First-principles data

We ran RPBE on r2SCAN geometries on dissolved Pd in Re in P63/mmc (remark: the same calculation in r2SCAN missed its lab check on differences between solutes) and found that its activation energy for vacancy-mediated diffusion at equilibrium, referenced to the most stable site is 4.73 eV.